crystal & space group & theory & result \\
\hline
CsKZrCl$_{6}$ & No. 163 & r²SCAN+rVV10 & centroid of the occupied Cl 3p PDOS (E$_{VBM}$ = 0) -1.04 eV \\
EuGeSbO$_{6}$ & No. 149 & DFT-r2SCAN & magnetic moment at the Eu site 5.97 μ_B \\